According to ensemble Monte Carlo (on r2SCAN's valleys corrected by HSE06), Sr3Ga2P4 (C2/c) (bands: hse06, direction: slowest, kelvin: 600, field: 100, length: 50) (remark: with couplings borrowed from higher states, still rising where the simulation ends) has a maximum drift velocity of electrons at 600 K, in the slowest direction of 0.228 10⁷ cm/s.